DFT results

## O vacancy with an extra NH near the interface between amorphous InGaZnO4 and its amorphous SiO2 overlayer (structural model 2), 0.5 Å into the amorphous InGaZnO4 from interface 1
DFT-HSE06 results
remark: one site in one model; shallow levels aren't counted; the passivant doesn't stay bonded at the defect; includes a wider rearrangement of the stack
thermodynamically stable charge state with EF at the valence band maximum of amorphous InGaZnO4: 3 e
stable charge state at the CBM of amorphous InGaZnO4: 0.00 e